formula	space group	system	functional	remark	result
tetragonal Pd4MnSc5	P4/mmm, #123	spins alternating (001) planes	MS0	doubtful	maximum atom-resolved spin moment 2.820 μ_B
tetragonal Pb2TiCaO6	P4mm, #99	+1.5% biaxial strain in the (001) plane	r²SCAN	-	computed electronic band gap 1.01 eV
trigonal ZnMgSrF6	P312, #149	+1% biaxial strain in the (0001) plane, other dimensions held	HSE	-	average nearest-neighbor distance 2.060 Å; shortest Mg–neighbor distance in the first coordination shell 2.001 Å; maximum first-shell bond length around magnesium 2.001 Å
tetragonal CuUP2	I4/mmm, #139	-	GGA-PBEsol	-	formation energy -0.66 eV atom⁻¹
orthorhombic Sn2Co4LuLa3	Amm2, #38	at 3 GPa	GGA-PBEsol	-	cell parameter a 3.922 Å; lattice parameter b 9.886 Å; c-axis length 10.08 Å; ρ_calc 9.048 g/cm^3; average nearest-neighbor distance 2.585 Å; shortest Sn–neighbor distance in the first coordination shell 2.726 Å
tetragonal In3Mn2	P4/m, #83	-	HISS	not the ground state	total magnetic moment per atom 1.75 μB/atom
LiBaCoH6	F-43m	-	HSE	-	computed electronic band gap 4.38 eV
orthorhombic InLaS3	Cmc2_1, #36	-	r²SCAN+D3(BJ)	-	strong optical absorption onset E_onset at 10 μm⁻¹ 3.295 eV; power reflection coefficient at 589 nm 20.14 %; refractive index at 589 nm 2.629; absorption index k at 589 nm 0.008; refractive index at 193 nm 2.167; absorption index k at 193 nm 1.389
orthorhombic AlNi3CuTi	Amm2, #38	-	GGA-PBEsol	-	V/N 11.8 Å^3/atom
rhombohedral Co2Ru3Si5	R-3m, #166	-	GGA-PBEsol	-	ρ_calc 7.930 g/cm^3; average nearest-neighbor distance 2.461 Å; cell parameter a 4.045 Å; c-axis length 24.89 Å; mean radius of the first coordination shell around the silicon site 2.570 Å
Mg2PtPd3	Cmmm	-	r²SCAN	-	V/N 15.4 Å^3/atom
orthorhombic Ca4Cs4AsPSb2	Ama2, #40	-	PET-OMat-S+D3(BJ) (machine-learned potential)	-	bulk modulus B 19 GPa